DFT results

1. HfPd2, film, in (110) orientation,, approximately 10 Å thick: PBEsol average DOS within approximately ±0.2 eV of the Fermi level 0.551 states/eV per atom